hexagonal SrLa₂O₅ [P6₃/mmc, #194]
functional: DFT-r2SCAN
magnetic moment: 0.00 μB/atom